First-principles data

When InAlAsSb (P21/m) is calculated with HSE06, the average volume per atom is 24.1 Å^3/atom.
We ran vdW-DF3-opt2 on Zr2PbP (P63/mmc) (under biaxial strain of -1.5% in the (10-10) plane) (remark: doubtful: the average over energy may be far from the value at the Fermi level itself, and can even change the other way) and found that its DOS near EF (about ±0.2 eV) is 0.730 states/eV per atom.
When AlGaO3 (C2/c) (+1.6% biaxial strain in the (001) plane) is calculated with PBEsol, the average volume per atom is 10.0 Å^3/atom.
We ran LAK on Ni3Sb (P63/mmc) and found that its DOS near EF (about ±0.2 eV) is 0.738 states/eV per atom.